| compound | space group | system | theory | result |
|---|---|---|---|---|
| Mg3Hg3Se5Te | No. 156 | - | DFT (r2SCAN) | shear modulus (Hill average) 14.66 GPa; Young's modulus (Hill average) 39.85 GPa; elastic constant C11 72.36 GPa; elastic constant C12 38.55 GPa; elastic constant C13 32.32 GPa; elastic constant C33 74.84 GPa |
| ZnMg4Se2Te3 | No. 12 | - | DFT (PBEsol) | volume 23.4 Å³ per atom |
| HfNbS4 | No. 164 | +2.4% uniaxial deformation along [1-100] | MS1 | density of states within about 0.4 eV of the Fermi level 0.350 states/eV per atom |
| HfRh4Ag2Si | No. 123 | - | HSEsol+SOC | calculated band gap 0.00 eV |